bare rutile TiO2(110), ordered monolayer of the alcohol C10H5F17O (R-OH → RO* + H*, R = 1H,1H,2H,2H-perfluorodecyl, H* on a surface anion), 3.49 molecules per nm², 2 per cell
functional: rev-vdW-DF2
remark: this kind of calculation missed its lab check; sensitive to the slab's thickness; protons moved, so the layer isn't quite the equation's product
monolayer thickness (from the uncoated surface's top atom to the molecules', not counting H): 12.9 Å